LAK on r2SCAN geometries predicts that an O atom (bonded to 1 In, 1 Ga and 2 Zn; 3.62 Å from the defect) at an O vacancy (charge +2; the missing O was bonded to 1 In, 1 Ga and 1 Zn; nearest metals Zn at 2.3 Å, In at 2.6 Å, Ga at 2.7 Å, Zn at 3.2 Å and In at 3.4 Å) in amorphous-phase InGaZnO₄ (remark: such values missed their lab check; a learned potential made the glass) has an oxygen-17 quadrupolar coupling C_Q of 2.81 MHz.